DFT results

| Formula | Symmetry | System | Method | Result |
|---|---|---|---|---|
| TaSnSe4 | - | free-standing 2D crystal, uniaxial strain of -1.5% parallel to the shortest primitive vector | CHGNet 0.3.0 (machine-learned potential) | energy relative to the unstrained structure 0.565 meV per atom; 2D uniaxial stress σ (positive in tension) -0.300 N/m |
| K2Li8NbSbO10 | P1 | - | PBEsol | cell volume per atom 10.8 A^3/atom |
| MgSnN2 | R3m | - | PET-OMAD-S (machine-learned potential) | incompressibility 120 GPa |
| Cd2Hg2SeTe3 | Cm | shear strain of +2.25% between the [100] and [010] directions | PET-MAD-S 1.6+D3(BJ) (machine-learned potential) | energy relative to the unstrained structure 0.535 meV per atom; shear stress component 0.230 GPa |
| InGaS2 | I222 | - | r²SCAN | cell volume per atom 23.5 A^3/atom |
| NaLiIr2O4 | P2/m | (010) plane strained biaxially by +2.4% | PBE | cell volume per atom 11.3 A^3/atom |
| Cs2ClBr | Fm-3m | - | SevenNet-l3i5 (machine-learned potential) | cell volume per atom 40.1 A^3/atom |
| RbAu3Se2 | P-3m1 | (0001) plane strained biaxially by +2.4% | PBEsol | m_e* 0.29 m₀ |